{"formula": "H interstitial in amorphous In-Al-O (In:Al = 2:1)", "case": "mean value over the sites", "xc": "HISS + transition-state theory with r2SCAN prefactors", "remark": "a learned potential made the glass; not checked against measurements; in r2SCAN it would probably ionise first at some sites", "log10 of the hop rate (s⁻¹) for the lowest-barrier H jump between metal atoms, charge state -1, 100 °C": 0.8, "log10 of the hop rate (s⁻¹) for the lowest-barrier H jump between metal atoms, charge state -1, 250 °C": 4.3, "log10 of the hop rate (s⁻¹) for the lowest-barrier H jump between metal atoms, charge state -1, 400 °C": 6.3}
{"formula": "HfCl3⁺ + OAc⁻ channel in the electron-impact ion-pair dissociation of gas-phase HfCl3(OAc)", "xc": "CCSD(T)//ωB97X-D3(BJ)", "remark": "not checked against measurements", "thermochemical threshold E_th(0 K) [eV]": 10.34}
{"formula": "aqueous cleavage of the Si-Si bond of SiF-Si at a corner of a ten-atom cage cut from silicon and capped with H, as on a (111) face (a cluster model of silicon) by acid hydrolysis with H3O⁺", "case": "explicit solvation by 3 further H2O, 1 mol/L etchant, second pathway other than the lowest identified, proceeding associatively", "xc": "LC-ωPBE-D3(BJ)/SMD//B3LYP-D4", "remark": "this method missed its lab check; a structure keeps a stray imaginary mode; probably too high, as the hydronium must stay beside the bond", "maximum Gibbs energy rise from the reactants or any minimum to a later transition state at 25 °C [kJ/mol]": 184.1}
{"formula": "gaseous Rh(CH3S)(chd)", "case": "chd: 1,3-cyclohexadiene", "xc": "ωB97X-D3(BJ)", "electric dipole moment [D]": 3.55}
{"formula": "alpha-quartz silicon(IV) oxide", "case": "S substitutional on O neighboring a Sn substitutional on Si (SO–SnSi), charge +1, spin 1/2, about C1 symmetry, nucleus: Si with 3 O at 1.58 to 1.59 Å and 1 S at 2.17 Å, 2.17 Å from the atom with the most spin", "xc": "HSE06", "remark": "the isotropic part lacks core polarization", "²⁹Si Fermi contact term [MHz]": 20.7, "axial spin-dipolar term b of the ²⁹Si A-tensor (A∥ = a_iso + 2b) [MHz]": 0.48}
{"formula": "dissociation of adsorbed SiBrI3 into adsorbed SiBrI2 and adsorbed I on the Si-terminated (021) surface of ZrSi2 (c < a < b setting)", "xc": "RPBE//rev-vdW-DF2", "remark": "no saddle, as the path falls straight to the products; the top lies below the separated reactants or products", "apparent activation energy along the proposed path, relative to the reactant in the gas phase [eV]": 0.23}
{"formula": "amorphous In-Ga-O with In:Ga = 1:1", "case": "O atom (bonded to 3 Ga; 3.07 Å from the defect) at an O vacancy (charge +2; the missing O was bonded to 3 Ga; nearest metals Ga at 2.2 Å, Ga at 2.2 Å, Ga at 2.8 Å, Ga at 2.9 Å and Ga at 3.5 Å)", "xc": "r²SCAN", "remark": "such values missed their lab check; a learned potential made the glass", "¹⁷O QCC (C_Q) [MHz]": 6.27, "quadrupole asymmetry parameter η": 0.56}
{"formula": "orthorhombic Hf0.5Zr0.5O2(100) on amorphous SiO2", "case": "Hf atom (bonded to 6 O at 2.04 to 2.21 Å; 2.1 Å from the defect's centre; 4.0 Å into the orthorhombic Hf0.5Zr0.5O2 from the interface) at an O vacancy (charge 0; 4.5 Å into the orthorhombic Hf0.5Zr0.5O2 from the interface) in a stack", "xc": "r2SCAN ΔSCF on HSE06 geometries", "remark": "atoms' shifts narrowly missed their lab check; one small model of the interface; the alloy is an ordered stand-in; the frozen core made Hf's shifts 21% too large in test molecules", "Hf 4f binding-energy shift relative to the defect-free orthorhombic Hf0.5Zr0.5O2 mean line [eV]": -0.63}